{"formula": "pyrite-type SnO2", "sg": "Pa-3", "measured": "SnO2 (P42/mnm): band gap 3.6 eV (n-type)", "xc": "PBEsol", "calculated widest gap near the Fermi level [eV]": 0.812, "calculated gap between filled and empty levels [eV]": 0.812}
{"formula": "VIn2AlO6 (vanadium indium aluminum oxide)", "sg": "#146", "case": "neutral indium vacancy (site 2 of 2), 40-atom cell", "xc": "r²SCAN", "remark": "doubtful", "calculated widest gap near the Fermi level [eV]": 1.476}
{"formula": "Y2VAsO8", "sg": "#82", "xc": "vdW-DF3-opt2", "bulk modulus [GPa]": 152}
{"formula": "vanadium monoboride", "sg": "#62", "xc": "HSE06", "elastic Debye temperature [K]": 1067}
{"formula": "molybdenum dioxide", "sg": "#225", "case": "fluorine dopant on an oxygen site, 1 in 32", "xc": "PBEsol", "net spin moment of the cell [μB]": 31, "largest spin moment on one atom [μB]": 1.349}
{"formula": "Ti3Ir2NiAl3 intermetallic", "sg": "#189", "case": "neutral antisite aluminum on the titanium sublattice, 27-atom cell, from the pure elements", "xc": "LDA", "remark": "doubtful: it includes the strain energy of another functional's geometry", "defect formation energy [eV]": 0.48}
{"formula": "ilmenite-type zinc metatitanate", "case": "indium dopant on a zinc site, 1 in 8", "xc": "r²SCAN", "net spin moment of the cell [μB]": 1, "largest spin moment on one atom [μB]": 0.319}
{"formula": "InGa2Al3P6", "sg": "C2", "xc": "r2SCAN+D4", "mean electron mass [m_e]": 0.39}